Computed values

Task: estimate the PBEsol ΔSCF on r²SCAN+rVV10 geometries result for a surface W atom (bonded to 10 W, and to 2 C and N of the adsorbate; level with the adsorbate-free surface's top heavy atom) beside intact adsorbed imidazole on bare (110)-oriented tungsten surface (coverage 0.88 × 10¹⁴ cm⁻²) (remark: its lab check passed, but had no case like this).
Answer: W 4f7/2 binding energy (referenced to the Fermi level, calibrated to one measured line) 31.14 eV and W 4f7/2 core-level shift with respect to the substrate line -0.25 eV